PBEsol run on Nb4CrFeB4 in P4/m finished: magnetic moment per atom = 0.16 μB per atom
WC run on HfTa2Fe3 in P4/mmm, on the lattice of NbTa2Fe3 finished: magnetic moment per atom = 0.31 μB per atom
PBEsol+SOC run on Fe2AgGa3 in P4/mmm, spins alternating (100) planes finished: magnetic moment per atom = 0.00 μB per atom
HSE06 run on MnFePtNi5 in Amm2, +1% uniaxial strain along [100] finished: magnetic moment per atom = 1.44 μB per atom
r2SCAN run on VTeS in P2/m, spins alternating (001) planes finished: magnetic moment per atom = 0.00 μB per atom
LDA (VWN) run on antiperovskite FeCo3N finished: magnetic moment per atom = 1.44 μB per atom
SOGGA11 run on NpRu2 in Fd-3m finished: magnetic moment per atom = 0.84 μB per atom
mBEEF run on CaOsFeO6 in P-31m, on the lattice of BaOsFeO6 finished: magnetic moment per atom = 0.44 μB per atom